BEEF-vdW predicts that a neutral Pd-site vacancy (site 4 of 7) in orthorhombic Pd14CuBi in #38 (32-site supercell, all Δμ = 0 relative to the elemental phases) (remark: doubtful: it includes the strain energy of another functional's geometry) has a formation enthalpy of 0.99 eV.